DFT results

We ran PBE0-D3(BJ)//ωB97X-D3(BJ) on the reactant complex of the gas-phase protolysis MoCl4 + CH3CH2OH → Mo(CH3CH2O)Cl3 + HCl (triplet) (remark: not checked against measurements) and found that its enthalpy at 298 K relative to the separated reactants is -74.6 kJ/mol.

When H interstitial in 1:2:4 (Al:Sn:Zn) amorphous Al-Sn-Zn oxide (q = +1, H attached to an O that binds Zn at 2.02 Å, 2.07 Å and 2.11 Å, with the second-nearest O 1.59 Å from H) is calculated with r2SCAN (remark: a learned potential made the glass; this method's wavenumbers just missed their lab check), the harmonic O-H stretch wavenumber is 2984 cm-1, the O-H bond length is 1.002 Å and the Bader charge of H is 0.62 e.

We ran HSE06 on an O atom (bonded to 2 Si at 1.62 to 1.65 Å with an angle of 118°; 4.5 Å from the defect's centre; 0.5 Å into the amorphous SiO2 from the interface) at an O vacancy (charge 0; 1.7 Å into the amorphous SiO2 from the interface) in a stack of 4H-SiC(11-20) with an overlayer of SiO₂ (remark: one small model of the interface) and found that its intrinsic-atomic-orbital (IAO) charge of O (ground state) is -0.90 e.

When a surface Mo atom (bonded to 2 O and 10 Mo, and to Cl of the adsorbate; 1.1 Å below the adsorbate-free surface's top heavy atom; one of 2 alike) beside reacted WCl5 (split into Cl4W (on Mo and O) and Cl (on Mo)) on 0.5 ML O(3-fold hollow)/Mo(110)-(2×1) (areal coverage of 0.89 per square nanometer) is calculated with RPBE ΔSCF on r²SCAN+rVV10 geometries (remark: its lab check passed, but had no case like this; other products may be lower), the core-level Mo 3d5/2 binding energy (from the Fermi level, calibrated to one measured line) is 228.24 eV and the core-level Mo 3d5/2 binding-energy shift (relative to the substrate's own line) is 0.35 eV.

When a two-dimensional NbOCl₂ monolayer with the NbOI₂-type lattice (at -2% strain along the metal-oxygen chain axis with the other axis held, in a form with no polar shift, on the polar form's lattice) is calculated with r2SCAN (remark: not checked against measurements), the energy relative to the polar form is 0.7 meV per 8-atom cell.

When gaseous CoCp(CO)(NCMe)⁺ (doublet, cation of: (acetonitrile)(carbonyl)(cyclopentadienyl)cobalt) is calculated with ωB97X-D3(BJ), the Hirshfeld charge on the Co atom is 0.20 e, the Hirshfeld charge on the cyclopentadienyl ligand is 0.31 e, the Hirshfeld charge on the carbonyl ligand is 0.16 e, the Hirshfeld charge on the acetonitrile ligand is 0.32 e, the Hirshfeld spin population on the Co atom is 0.97 and the Hirshfeld spin population on the cyclopentadienyl ligand is 0.01.

When an O atom (bonded to 2 Ga and 1 Zn; 3.73 Å from the defect) at interstitial H (charge +1; as a hydroxyl; nearest metals Ga at 2.4 Å, Ga at 2.5 Å, Ga at 2.5 Å, Zn at 3.0 Å and Ga at 3.1 Å) in a-Ga-Zn-O (cation ratio Ga:Zn = 5:1) is calculated with r2SCAN (remark: such values missed their lab check; a learned potential made the glass), the quadrupole coupling C_Q of ¹⁷O is 5.81 MHz and the field-gradient asymmetry η is 0.24.

When an adlayer of ZrCp on Al-terminated D023-ZrAl3(110) (1.47 nm² of surface per periodic cell) is calculated with r²SCAN+rVV10//rev-vdW-DF2 (remark: not checked against measurements; may be too high, as it was run without spin), the mean formation energy per adsorbate (0.7 per nm², against Zr(s), CH4(g) and H2(g)) is 3.96 eV, the mean formation energy per adsorbate (1.4 per nm², against Zr(s), CH4(g) and H2(g)) is 3.95 eV, the mean formation energy per adsorbate (2.0 per nm², against Zr(s), CH4(g) and H2(g)) is 3.96 eV, the mean formation energy per adsorbate (2.7 per nm², against Zr(s), CH4(g) and H2(g)) is 4.05 eV, the mean formation energy per adsorbate (3.4 per nm², against Zr(s), CH4(g) and H2(g)) is 4.31 eV and the mean formation energy per adsorbate (4.1 per nm², against Zr(s), CH4(g) and H2(g)) is 4.53 eV.

When the band of the bend of OH bonded to Ga and In (mixed with the Al-O stretch of O bonded to Al and two Zn; the 3rd highest in wavenumber of 3 such; one mode per cell) at the reacting site after the step O-H* + O-AlCl2* → (O)2AlCl* + HCl (earlier: AlCl3 monomer binds at O-H and loses Cl as HCl) on amorphous InGaZnO4 with 6.9 OH per nm² (1.2 nm² cell) is calculated with PBEsol (remark: not checked against measurements; one small patch, and a learned potential made the glass; other bonds also changed, which the equation doesn't show; the product may have lower forms), the infrared intensity (per cell, field normal to the surface) is 0.7 km/mol.

When In₂O₃:Se (Ia-3, 4.17% of O sites, [Se] = 1.9×10²¹ cm⁻³) (neutral dopants on a regular lattice, r2SCAN cell of the dopant-free crystal, SOC off) is calculated with HSE06 on r²SCAN geometries (remark: not checked against measurements), the calculated mean energy of the second-lowest impurity band in the gap (above the valence band edge) is 0.89 eV, the calculated bottom of the second-lowest impurity band in the gap (above the valence band edge) is 0.88 eV, the calculated top of the second-lowest impurity band in the gap (above the valence band edge) is 0.93 eV, the filling of the second-lowest impurity band in the gap is 100 %, the share on Se of the second-lowest impurity band in the gap is 34 % and the share on Se's neighbors of the second-lowest impurity band in the gap is 8 %.

When the gas-phase dissociation VH(OEt)3 → V(OEt)3 + H is calculated with B2GP-PLYP-D3(BJ)//ωB97X-D3(BJ) (remark: not checked against measurements), the bond dissociation energy at 0 K is 2.29 eV.

We ran BEEF-vdW + harmonic transition-state theory on rescaled rev-vdW-DF2 geometries and vibrations on N diffusion into the stepped Ir(211) surface (4 N adatoms per cell (5.5 per nm²), the least tightly bound one going from its lowest-energy absorbed state up to 2.15 Å deep to the lowest-energy one 2.15–4.3 Å deep, the rest staying on the surface) (remark: not checked against measurements) and found that its log10 of the rate constant in s⁻¹ (200 °C) is -12.3, its log10 of the rate constant in s⁻¹ (300 °C) is -7.9 and its log10 of the rate constant in s⁻¹ (400 °C) is -4.8.

We ran HSE06 on Er_Ce in ceria (cerium dioxide) (Fm-3m, #225) (remark: r2SCAN misplaces the host's 4f levels; the host's gap may be too narrow; not checked against measurements) and found that its transition level above valence band (+3/+2) is 0.39 eV, its transition level below conduction band (+3/+2) is 3.24 eV, its transition level above valence band (+2/+1) is 1.05 eV, its transition level below conduction band (+2/+1) is 2.58 eV, its transition level above valence band (+1/-1) is 1.16 eV and its transition level below conduction band (+1/-1) is 2.46 eV.

When cyclo[CH(O)CHCHCHCHCH]* → C₆H₆* + O* on Rh(100) is calculated with optB88-vdW//rev-vdW-DF2 (remark: not checked against measurements), the reaction energy (each species adsorbed separately) is -1.18 eV.

We ran DD-PBE0 on HSE06 geometries on Zn_Zr in monoclinic zirconium dioxide (charge -1, spin 1/2, about C1 symmetry, nucleus: Zn with 3 O at 2.00 to 2.05 Å, part of the defect, 2.6 Å from the atom with the most spin) (remark: this charge is never the stable one) and found that its quadrupole coupling eQVzz/h of ⁶⁷Zn is 22.6 MHz and its net spin on the atom (in its Voronoi cell) is 0.005 electrons.

When Ga on As's site next to interstitial H in zinc-blende GaAs (F-43m) (in its lowest form at each charge) is calculated with DD-r²SCAN, the lowest principal value of the elastic dipole (positive if it expands the crystal) (charge 0) is 0.8 eV, the middle principal value of the elastic dipole (positive if it expands the crystal) (charge 0) is 7.5 eV and the highest principal value of the elastic dipole (positive if it expands the crystal) (charge 0) is 7.7 eV.

We ran r2SCAN on the ISF lying in the (111) plane of beryllium telluride (BeTe) (F-43m, #216) (periodic images 46 Å apart) (remark: not checked against measurements; a shift away from the gap comes only from the repetition) and found that its calculated band gap narrowing is -0.015 eV, its valence band edge relative to the perfect crystal's is 0.019 eV and its conduction band edge relative to the perfect crystal's is 0.034 eV.

When the gas-phase reaction HfI4 + Si(OH)(CH3)(OSiH3)2 → Hf(OSi(CH3)(OSiH3)2)I3 + HI (second reactant: a molecular model of a silanol beside a methyl; surface modeled: a low-k organosilicate) is calculated with transition-state theory with Eckart tunneling on PBE0-D3(BJ)//ωB97X-D3(BJ) (remark: not checked against measurements; another of the model's groups binds in the highest saddle, which may lie too low; overstated, as the saddle lies below the reactants), the log10 of the rate constant in cm³ molecule⁻¹ s⁻¹ (100 °C, high-pressure limit) is -14.5, the log10 of the rate constant in cm³ molecule⁻¹ s⁻¹ (200 °C, high-pressure limit) is -15.1, the log10 of the rate constant in cm³ molecule⁻¹ s⁻¹ (300 °C, high-pressure limit) is -15.4 and the log10 of the rate constant in cm³ molecule⁻¹ s⁻¹ (400 °C, high-pressure limit) is -15.5.

When Sc on Mg's site next to Ti on Mg's site in MgO (Fm-3m) (charge 0, spin 3/2, about C2v symmetry, nucleus: O with 6 Mg at 2.08 to 2.11 Å, 4.7 Å from the atom with the most spin, mean of 2 alike) is calculated with PBEsol on HSE06 geometries, the isotropic ¹⁷O hyperfine coupling a is -1.01 MHz, the axial ¹⁷O hyperfine coupling b (A∥ = a + 2b) is -0.12 MHz, the quadrupole coupling eQVzz/h of ¹⁷O is 0.41 MHz and the net spin on the atom (in its Voronoi cell) is 0.002 electrons.

We ran DD-PBE0 on HSE06 geometries on an As_N-Fᵢ pair in alpha-gallium nitride (charge 0, spin 1/2, about Cs symmetry, nucleus: As with 1 F at 2.15 Å and 4 Ga at 2.30 to 2.40 Å, part of the defect and with the most spin) (remark: this charge is never the stable one; the isotropic part lacks core polarization) and found that its isotropic ⁷⁵As hyperfine coupling a is 44.8 MHz and its axial ⁷⁵As hyperfine coupling b (A∥ = a + 2b) is 167 MHz.

When Mg on Al's site next to interstitial H in alpha-Al2O3 (R-3c) (net spin 2 μB at charge +2 and 1 μB at charge +1) is calculated with HISS (remark: it has rearranged away from the named sites; one charge is never the lowest (negative U)), the mass-weighted displacement ΔQ between the charge states (+2/+1) is 1.69 amu^½ Å and the largest displacement of an atom between the charge states (+2/+1) is 0.19 Å.

We ran PBEsol on the band of the rock of CH3 bonded to Si (mixed with the antisymmetric Si-C stretch of CH3 bonded to Si; the 2nd highest in wavenumber of 3 such; 2 modes per cell) at the reacting site after the step N-H* + SiMe3(NMe2) → N-SiMe3* + HNMe2 on dimerized Si(100)-(2×1) slab with one Si–NH₂ and one Si–H bond per dimer (all Si–NH₂ on the same side of the row) (cell covering 1.2 square nanometres) (remark: the product may have lower forms) and found that its harmonic wavenumber (intensity-weighted mean) is 733 cm-1.

We ran optB86b-vdW on a 5-layer stack of WS2 in AbA BcB CaC AbA BcB stacking (sites lettered from the bottom, anions in capitals) (remark: not checked against measurements; this method probably binds layers somewhat too strongly) and found that its interlayer binding energy (per interface) is 25.10 meV/Å².

When an O atom (of a hydroxyl; neighbours In at 2.15 Å (which has 6 O), In at 2.17 Å (5 O), In at 2.40 Å (6 O); H at 0.994 Å; 0.99 Å from the defect) at interstitial H (charge +1; as a hydroxyl; nearest metals In at 2.6 Å, Ga at 2.6 Å, In at 2.7 Å, In at 3.1 Å and In at 3.2 Å) in amorphous InGaZnO_x (In/Ga/Zn molar ratio 2/1/3) is calculated with r2SCAN (remark: not checked against measurements; a learned potential made the glass; includes a lasting rearrangement of the glass; without the cell's charged background, about 0.2 eV higher per unit of positive charge; with the core hole its sign may differ), the initial-state O 1s binding-energy shift (relative to its element's mean in the defect-free film) is 0.64 eV and the initial-state O 1s binding-energy shift (relative to the same atom without the defect) is 0.45 eV.